Simulation summary

formula & system & theory & remark & energy with respect to 0.125 SrTiO3 + 0.875 SrSnO3 in their perovskite phases [meV per formula unit] \\
\hline
perovskite SrTiO3 with 7 Sn for Ti in 8 formula units & one quasi-random cell, stress-free & HSE06 on r2SCAN+rVV10 geometries & not checked against measurements & 21.7 \\